DFT results

LuCuIn (P-62m), (10-10) slab, film thickness 18.9 Å / r²SCAN+D3(BJ)-ATM / theoretical E_gap: 0.00 eV
ScNb2Rh9 (P4/mmm) / MACE-MPA-0 (machine-learned potential) / ΔE_f: -0.56 eV/atom
BaTiRhP2 (I-4m2) / vdW-DF-C09 / average DOS within approximately ±0.4 eV of the Fermi level: 0.484 states/eV per atom
Ta5Mo3 (P4/mmm), neutral missing tantalum atom (site 3 of 3), cell size N_atoms = 32 / r2SCAN / maximum displacement of a host atom from its unrelaxed position: 0.048 Å
ordered CdS0.75Se0.25 (P-4m2), bismuth-on-cadmium substitution (next to 2 S and 2 Se), substitution level 1/16 / BLYP (remark: doubtful: it includes the strain energy of another functional's geometry) / energy of substitution: 2.01 eV
MgZn2F6 (P-31m), (10-10) slab, film thickness 4.4 Å / HSEsol / CBM depth below vacuum: 2.79 eV
YCu4Ga (Cmmm), neutral Cu vacancy (6-fold site), 36-atom cell, from the pure elements / PET-OMat-S (machine-learned potential) / E_form: 0.80 eV
Sc3CuZn3Si2 (P-62m), (10-10) surface, 16.6 Å film / PBEsol / WF: 3.46 eV
Ta6Ru7 (R-3m), neutral missing ruthenium atom (6-fold site), 52-atom simulation cell, Ta-rich chemical potentials / PET-OMAD-S (machine-learned potential) / E_form: 1.79 eV
ordered GeS0.25Te0.75 (Cm), neutral missing tellurium atom (site 1 of 4), cell size N_atoms = 32 / r²SCAN+rVV10 / theoretical width of the largest electronic gap close to E_F: 0.314 eV / theoretical energy gap between occupied and unoccupied states: 0.314 eV
Al3GaGe4O14 (P1) / PBEsol / ΔE_f: -2.22 eV/atom
Zr3C2N (P-3m1) / PBEsol / ΔE_f: -1.31 eV/atom